Compound & Space group & Case & Method & Result \\
\hline
MnFe$_{4}$Co$_{2}$ & Fmm2, no. 42 & (001) in-plane biaxial strain of +0.8% & PBE & calculated E$_{gap}$ 0.00 eV \\
ordered Ge$_{0.125}$Si$_{0.875}$C & R3m, no. 160 & (0001) in-plane biaxial strain of -0.8% & r2SCAN & calculated E$_{gap}$ 1.65 eV \\
Sn2SiGeO8 & I-4 & - & PBEsol & calculated E$_{g}$ (direct) 1.612 eV \\
ordered Si$_{0.5}$Ge$_{0.5}$ & P$\bar{3}$m1, no. 164 & - & r2SCAN & calculated E$_{g}$ (direct) 0.329 eV \\